Simulation summary

SnSi3 [P-4m2], neutral Sn antisite on the Si site (next to 4 Si), 32-atom supercell, Sn-rich conditions | PBE (remark: doubtful: it includes the strain energy of another functional's geometry) | E_f: 0.64 eV